Formula & Space group & System & Method & Result \\
\hline
wurtzite GaN & P63mc & interstitial Ga, charge +3 & r²SCAN & Bader partial charge q on one gallium atom lying 0.0 Å from the defect center 1.54 e; ⟨q_Bader⟩ over 3 N atoms at 1.9 Å from the defect centre -1.64 e; ⟨q_Bader⟩ over 3 Ga atoms at 2.4 Å from the defect centre 1.57 e; ⟨q_Bader⟩ over 3 N atoms at 2.5 Å from the defect centre -1.60 e; ⟨q_Bader⟩ over 3 Ga atoms at 2.6 Å from the defect centre 1.59 e; ⟨q_Bader⟩ over 3 N atoms at 3.8 Å from the defect centre -1.60 e \\
zinc-blende GaAs & - & interstitial As, charge -1 & r²SCAN & ⟨q_Bader⟩ over 2 Ga atoms at 4.5 Å from the defect centre 0.67 e; ⟨q_Bader⟩ over 2 Ga atoms at 4.6 Å from the defect centre 0.67 e \\